3C-Ag, +3% [110]/[001] shear strain
functional: r2SCAN
remark: doubtful
E(ε) − E(0): 0.789 meV/atom

c-BP, -0.75% [111] uniaxial strain
functional: GFN1-xTB (tight binding)
E(ε) − E(0): 0.756 meV/atom
tension-positive uniaxial stress: -2.735 GPa

antifluorite Na2Se (space group No. 225), +3% biaxial strain in (001), no Poisson relaxation
functional: PBEsol
E(ε) − E(0): 8.271 meV/atom
⟨σ_∥⟩ (tension positive): 1.615 GPa

InAl2P2As (space group No. 119), +3% biaxial strain in (001), no Poisson relaxation
functional: PET-OMAD-S (machine-learned potential)
E(ε) − E(0): 19.15 meV/atom
⟨σ_∥⟩ (tension positive): 4.216 GPa